Simulation summary

Nb3Au2 in I4/mmm, +3% uniaxial strain along [100], other dimensions held | PET-OMat-S (machine-learned potential) (remark: without LO-TO splitting) | ω_max(Γ): 224 cm-1
Mo3Ru in No. 71 | RPA@r²SCAN | ΔE_f: 0.13 eV/atom
AlCaGe2In in No. 156 | r2SCAN meta-GGA | calculated density: 4.647 g/cm³ | mean nearest-neighbor separation: 2.718 Å | lattice constant a: 4.316 Å | c-axis lattice parameter: 7.245 Å | avg. NN distance at the Ca site (6 neighbors): 3.079 Å
Al3InO6 in No. 8 | r2SCAN meta-GGA | average volume per atom: 10.5 A^3/atom
BaCu2SiS3Se in P1 | r2SCAN meta-GGA (remark: without LO-TO splitting) | ω_max(Γ): 512 cm-1
Mg2BeHgZn2Te4S2 in P1 | PET-OMAD-S (machine-learned potential) | ΔE_f: -0.62 eV/atom
N4Nb2TiZr in No. 156 | HSE06 hybrid DFT (remark: doubtful: it includes the strain energy of another functional's geometry) | ΔE_f: -1.48 eV/atom
chalcopyrite copper gallium diselenide, +0.75% (110) biaxial strain | DFT (PBEsol) (remark: without LO-TO splitting) | ω_max(Γ): 241 cm-1 [experiment: unstrained CuGaSe2 (chalcopyrite, I-42d): highest zone-centre phonon 273 cm⁻¹ (single crystal, E mode, Raman)]